First-principles data

DFT (r2SCAN) predicts that the Σ29 (730)[001] symmetric tilt grain boundary in bcc Ta has a minimum Ta-Ta distance of 2.59 angstrom.